monoclinic ZrO2 (P21/c), Ga on Zr's site next to N on O's site, charge +3, at a 3-fold site of O, C1 symmetry by HSE06 at r2SCAN's lattice => smallest bond length r(N–O) at the defect centre 1.287 Å
cubic Y2O3 (Ia-3), N on O's site next to a vacancy of Y, charge 0, C1 symmetry by PBEsol at r2SCAN's lattice => length of the defect's N-O bond 1.257 Å